{"compound": "non-crystalline Al3O3N", "system": "reaction Al-O + HCl → Al-Cl + H-O of one molecule with one Al-O bond, at one 1.83 Å bond picked as typical, with the attacked Al bonded to 4 O and 1 N, and the leaving O to 3 Al at angles of 114° and 129° to the bond, in the product", "method": "r2SCAN+rVV10", "remark": "a learned potential made the glass; other bonds change too; the molecule falls apart with no barrier; the attacked bond doesn't fully break", "q_Bader(attacked Al) [e]": 2.48, "atoms-in-molecules (AIM) net charge of the leaving oxygen [e]": -1.56, "Bader charge q of the Cl from the incoming molecule [e]": -0.86, "q_Bader(transferred H) [e]": 0.64}
{"compound": "amorphous LaAlO3", "system": "reaction Al-O + H2 → Al-H + H-O of one molecule with one Al-O bond, at one 1.78 Å bond picked for a low transition state, with the attacked Al bonded to 4 O, and the leaving O to 3 Al and 1 La at angles of 91°, 92° and 175° to the bond, in the product", "method": "r2SCAN+rVV10", "remark": "a learned potential made the glass; other bonds change too; the attacked bond doesn't fully break", "q_Bader(attacked Al) [e]": 2.45, "atoms-in-molecules (AIM) net charge of the leaving oxygen [e]": -1.51, "QTAIM charge of the molecule's attacking H atom [e]": -0.72, "q_Bader(transferred H) [e]": 0.63}
{"compound": "non-crystalline MgAl2O4", "system": "reaction Al-O + HF → Al-F + H-O of one molecule with one Al-O bond, at one 1.77 Å bond picked as typical, with the attacked Al bonded to 4 O, and the leaving O to 1 Al and 3 Mg at angles of 104°, 115° and 128° to the bond, before the molecule comes", "method": "r2SCAN+rVV10", "remark": "a learned potential made the glass", "q_Bader(attacked Al) [e]": 2.47, "atoms-in-molecules (AIM) net charge of the leaving oxygen [e]": -1.65}